Compound, Method, "Shortest C-Ru distance (adsorbate C, surface Ru) [Å]", "Shortest N-Ru distance (adsorbate N, surface Ru) [Å]", Longest C-H bond length in the adsorbate [Å], Intra-adsorbate C–C bond length [Å], Longest C-N bond length in the adsorbate [Å]
adsorbed CH3NCCH2 on Ru(10-11), rev-vdW-DF2, 2.07, 2.08, 1.10, 1.43, 1.47